First-principles data

crystal & space group & theory & remark & bulk over shear modulus & longitudinal sound speed [km/s] & transverse sound speed [km/s] & mean sound speed [km/s] & Debye temperature [K] & minimum lattice thermal conductivity [W/(m K)] \\
\hline
La$_2$Ir$_7$ & R$\bar{3}$m, #166 & DFT-r2SCAN & metallic, and in good metals electrons carry most of the heat & 3.20 & 4.27 & 2.01 & 2.26 & 255 & 0.66 \\
Ca$_2$MgRuO$_6$ & C2/m, #12 & DFT-r2SCAN & - & 2.51 & 7.16 & 3.65 & 4.09 & 541 & 1.6 \\